Calculated properties

With r2SCAN, we obtain for a Zn atom (bonded to 4 O; 3.51 Å from the defect) at an O vacancy (charge 0; the missing O was bonded to 2 In and 2 Zn; nearest metals Zn at 1.7 Å, In at 1.8 Å, In at 2.1 Å, Zn at 2.9 Å and Zn at 3.5 Å) in amorphous In-Zn-O with In:Zn = 1:2 (remark: such values missed their lab check; a learned potential made the glass; it may ionize in a larger cell) a ⁶⁷Zn quadrupolar coupling constant C_Q of -12.6 MHz and a quadrupolar asymmetry parameter ηQ of 0.53. With optB88-vdW//rev-vdW-DF2, we obtain for Al(C2H5)2F adsorbed on Al/Ir-terminated IrAl(110) (remark: the same calculation in rev-vdW-DF2 missed its lab check on binding energies) a free energy of adsorption with harmonic vibrational contributions at 200 °C and 10 Pa of -0.71 eV, a free energy of adsorption with harmonic vibrational contributions at 300 °C and 10 Pa of -0.40 eV and a free energy of adsorption with harmonic vibrational contributions at 400 °C and 10 Pa of -0.09 eV. With transition-state theory on r2SCAN+rVV10, we obtain for the reaction [C5H9O2]* + Mo(CO)6 → [C5H9O2]Mo(CO)5* + CO at a full inhibitor layer of pivalic acid (bound by tBuCOOH + NH2* → C5H9O2* + NH3; 3.4 per nm²) on amorphous Si3N4 with 4.3 NH2 and 4.3 NH per nm² (1.16 nm² cell, gas at 10 Pa) (remark: not checked against measurements; from a constrained structure, not a true saddle; its edge-sharing tetrahedra may be unusually reactive; one patch of a glass that a learned potential made; the slab has a lower form; with estimated vibrations) a log10 of the site-normalized net reaction rate in s⁻¹ at 150 °C, with competing channels neglected of -17.2, a log10 of the site-normalized net reaction rate in s⁻¹ at 250 °C, with competing channels neglected of -13.9 and a log10 of the site-normalized net reaction rate in s⁻¹ at 350 °C, with competing channels neglected of -11.7. Calculations on P42/nmc tetragonal Hf0.5Zr0.5O2, Y on 6.25% of cation sites, compensating O vacancies on 1.56% of O sites (clamped to the polar phase's (001) plane at +3% biaxial strain, in its own lowest orientation, one quasi-random Hf15Zr15Y2O63 cell) with HSE06 on r2SCAN+rVV10 geometries (remark: not checked against measurements; the tetragonal cell is distorted, and is tetragonal only on average) yield a calculated energy gap (counting any defect levels) of 5.8 eV. Calculations on the reaction [C5H13O2Si]* + Ru(PhEt)(Et-chd) → [C5H13O2Si]Ru(PhEt)* + Et-chd (Ru(PhEt)(Et-chd) = (1-ethyl-1,4-cyclohexadiene)(ethylbenzene)ruthenium) at a full inhibitor layer of trimethoxy(propyl)silane (bound by Si(nPr)(OMe)3 + H* → SiC5H13O2* + CH4O; 2.8 per nm²) on amorphous SiO2 surface bearing 4.1 OH groups per nm² (1.45 nm² cell, gas at 10 Pa) with transition-state theory on rev-vdW-DF2//r2SCAN+rVV10 (remark: not checked against measurements; crowded by its periodic images; from a constrained structure, not a true saddle; one patch of a glass that a learned potential made; the constraint may raise the top; the slab has a lower form; the true top may be higher; with estimated vibrations) yield an activation energy for reaction out of the adsorbed state from the Arrhenius equation at 250 °C of 3.10 eV and a log k (base 10, k in s⁻¹) for the surface reaction from the adsorbed state at 250 °C of -16.8. With rev-vdW-DF2//r2SCAN+rVV10, we obtain for the removal of one surface atom as Pd(g) on palladium (111) surface, bare before adsorption, with 11.4 × 10¹⁴ H atoms/cm² adsorbed (0.79 nm² cell) (remark: not checked against measurements; an upper bound; its electronic state is in doubt; r2SCAN+rVV10's magnetism here may be an artefact) a removal energy at the easiest site found, with any ligands taken from the surface of 5.06 eV. With PBE0-D3(BJ)//ωB97X-D3(BJ), we obtain for the gas-phase dissociative electron attachment e⁻ + Zn(SMe)2 → Zn(SMe) + SMe⁻ (remark: not checked against measurements) a 0 K thermochemical threshold energy of 1.51 eV. Calculations on a pair made of a Zn antisite on the Ga site and a Sn dopant on an In site in monoclinic IGZO (No. 10) (Ga and Zn ordered in rows, charge +1, spin 1/2, on the In site with 6 O at a mean 2.19 Å, about Cs symmetry, nucleus: In with 6 O at 2.15 to 2.25 Å, 3.14 Å from the atom with the most spin) with DD-PBE0 on HSE06 geometries (remark: the isotropic part lacks core polarization) yield an indium-115 isotropic HFC constant of -13.0 MHz and an anisotropic ¹¹⁵In hyperfine interaction constant b (A∥ = a + 2b) of -0.42 MHz. Calculations on polar o-Hf0.5Zr0.5O2 with 3.12% of the cations replaced by Ba and 1.56% of the O sites left vacant as compensation ((111) film at -2% biaxial strain, one quasi-random Zr16Hf15BaO63 cell, single domain, axis 1 the long one and 3 along the polarization as counted from fluorite) with r2SCAN (remark: not checked against measurements) yield a piezoelectric strain coefficient d33,f of a clamped thin film, normal to the film plane of -4.21 pm/V. With HSE06, we obtain for V_N near the Si4O5N2/Si(001) interface (1.0 Å into the amorphous Si4O5N2 from interface 2, at a site bonded to 3 Si) (remark: one site in one model; the defect moves or rebonds away from this site; this method missed its lab check) an optical (vertical) transition level ε_opt(+1→0) above the valence band edge of Si of 0.75 eV, an ionic relaxation energy in charge state 0 after a vertical transition from charge state +1 of 0.28 eV, an optical (vertical) transition level ε_opt(0→+1) above the valence band edge of Si of 0.21 eV, an ionic relaxation energy in charge state +1 after a vertical transition from charge state 0 of 0.27 eV and a configuration coordinate displacement ΔQ for the +1/0 transition of 2.8 amu^½ Å. With RPBE on rescaled r2SCAN geometries, we obtain for a free-standing 0.95 nm thick (100) film of Rh (Fm-3m) (5 atomic layers, 300 K, current along [011]) (remark: not checked against measurements) a ballistic conductance per unit width for a Fermi level shift of -0.2 eV of 22.9 G₀/nm, a ballistic conductance per unit width for a Fermi level shift of -0.1 eV of 21.9 G₀/nm, a ballistic conductance per unit width for a Fermi level shift of +0.1 eV of 22.9 G₀/nm and a ballistic conductance per unit width for a Fermi level shift of +0.2 eV of 23.0 G₀/nm. With HSE06 (partly with r2SCAN force constants) + T-matrix and Boltzmann transport, we obtain for a Ge dopant on a C site in 4H-silicon carbide (No. 186) (4H polytype, hexagonal (h) C site, charge +1, 1 unpaired electron, no free-carrier scattering, 1e20 defects/cm³, averaged over directions) (remark: the same calculation in r2SCAN missed its lab check on dopants that give free carriers; leaves out scattering by the defect's spin or reorientation; rough, as its electronic state depends on the k-points; the force constants are rough) a κ_lat at 300 K with the defects modeled as pure mass disorder of 213 W m-1 K-1. With r2SCAN+rVV10//rev-vdW-DF2, we obtain for hexagonal Ni5P2 (No. 185) (remark: not checked against measurements; has imaginary modes) a ΔGf(200 °C) in the harmonic approximation, relative to solid Ni and black P of -0.482 eV per atom, a ΔGf(300 °C) in the harmonic approximation, relative to solid Ni and black P of -0.485 eV per atom and a ΔGf(400 °C) in the harmonic approximation, relative to solid Ni and black P of -0.488 eV per atom. With LDA on rescaled PBEsol geometries, we obtain for the open step edge parallel to [11-2] between (111) terraces of scandium trialuminide (L12 structure, unreconstructed, one layer high, from the vicinal (132) surface with terraces 5.8 Å wide, lowest-energy edge termination in PBEsol at midway chemical potentials, whose least coordinated atom is Sc with 6 neighbours, with 0.33 more Sc atoms per period than the crystal and its terraces would have) (remark: the same calculation in r2SCAN+rVV10 missed its lab check) a step formation energy per period at chemical potentials midway between the elemental limits of 1330 meV, a step line energy at the midpoint of the chemical potential range bounded by the pure elements of 134.4 meV/Å, a ledge energy per edge period in equilibrium with a pure aluminum reservoir of 1662 meV and a ledge energy per edge period in equilibrium with a pure scandium reservoir of 998 meV. Calculations on Bi2Nb3S6 (P63/mcm) (r2SCAN structure) with r2SCAN yield a resistivity–mean free path product for transport along a, constant-λ approximation of 29.0 ×10⁻¹⁶ Ω m², a product of bulk resistivity and electron mean free path for current along c, with constant mean free path of 54.0 ×10⁻¹⁶ Ω m² and a resistivity scaling figure of merit ρλ (constant-λ approximation, from orientation-averaged σ) of 34.3 ×10⁻¹⁶ Ω m². With binary-encounter-Bethe (BEB) theory on Hartree-Fock orbitals with an ωB97M-V threshold, we obtain for gaseous MoO(acac) (name: (acetylacetonato)oxomolybdenum) (remark: not checked against measurements; Hartree-Fock's electronic state may differ from DFT's; a ground state's spin is unsure) a peak total electron-impact ionisation cross-section of 19.5 Å² and a peak position of the electron-impact ionization cross section of 84 eV. With RPBE//r2SCAN+rVV10, we obtain for the reaction AsH3(g) → AsH2* + H* (dissociative adsorption) at the two atoms of one dimer (bare Si and bare Si) on clean Si(001)-(2×1) with one As substituted at the closest like top-layer site that is not bonded to the reaction site (2.36 nm² cell) (remark: r2SCAN+rVV10 missed its lab check on barriers; a lower path may exist; the adsorbed state is at another site) an Ea (relative to the adsorbed state) of 0.58 eV. Calculations on free-standing monolayer WS2 (2H) under 2% biaxial tension with dielectric-dependent range-separated hybrid r2SCAN yield a calculated band gap of 2.42 eV. With r2SCAN+rVV10, we obtain for ZrO2 (Pca2₁) doped with Ge at 6.25% of the cation sublattice ((001) film at -1% biaxial strain, one quasi-random Zr30Ge2O64 cell, lowest unconstrained path found for polarization reversal in 32 formula units) (remark: not checked against measurements; the path passes a structure below both polar states) an energy barrier for polarization reversal of 6.9 meV per formula unit. With transition-state theory on rev-vdW-DF2//r2SCAN+rVV10, we obtain for the reaction O-H* + SiMe2(NMe2)2 → O-SiMe2(NMe2)* + HNMe2 (SiMe2(NMe2)2 = bis(dimethylamino)dimethylsilane) on disordered RuO2/Ru(0001) with 3.8 OH nm⁻², a stand-in for ruthenium's native oxide (1.57 nm² cell, gas at 10 Pa) (remark: this method missed its lab check on sticking probabilities; a higher saddle may lie on the way; includes a change of the surface's moments; includes a rearrangement of the surface; its electronic state is in doubt; one patch of a glass that a learned potential made; with estimated vibrations) an activation energy for reaction out of the adsorbed state from the Arrhenius equation at 250 °C of 0.66 eV and a log k (base 10, k in s⁻¹) for the surface reaction from the adsorbed state at 250 °C of 7.9. Calculations on the gas-phase reaction Zr(NMe2)3(NEtMe) → ZrH(NMe2)3 + MeN=CHMe with ωB97M(2)//PBE0-D3(BJ) (remark: not checked against measurements) yield a molar enthalpy of reaction, Δ_rH_m, at 298 K of 172.8 kJ mol⁻¹. Calculations on the reaction AsH3(g) → AsH2* + H* (dissociative adsorption; AsH2 goes to the Ga atom and H to the Si atom) at the two atoms of one dimer (bare Si and bare Ga) on clean Si(001)-(2×1) (2.36 nm² cell) with rev-vdW-DF2//r2SCAN+rVV10 (remark: r2SCAN+rVV10 missed its lab check on barriers; a lower path may exist; the adsorbed state is at another site) yield an Ea (relative to the adsorbed state) of 0.82 eV. Calculations on the gas-phase dissociation MoCpH(CO) → MoCp(CO) + H with B2GP-PLYP-D3(BJ)//ωB97X-D3(BJ) (remark: not checked against measurements; a ground state's spin is unsure; spin-contaminated) yield a bond strength (BDE, 0 K) of 2.69 eV. Calculations on L12 Rh3Zr (No. 221) (r2SCAN structure) with r2SCAN + Boltzmann transport with a constant relaxation time (remark: this method missed its lab check on Hall coefficients for a constant mean free path) yield an ordinary low-field Hall coefficient RH at 295 K (negative for electrons) of 1.81 ×10⁻¹⁰ m³/C.